| Crystal | Symmetry | Theory | Density of electronic states g(E) within roughly 0.2 eV on either side of the Fermi level [states/eV per atom] |
|---|---|---|---|
| WMoGe2Si2 | C2/m | DFT-PBE | 0.173 |